DFT results

crystal; case; theory; E_ZPE [eV]
gaseous TiCl4(PH3)⁻; doublet, in loosely held pieces, anion of: tetrachloro(phosphine)titanium; ωB97X-D3(BJ); 0.820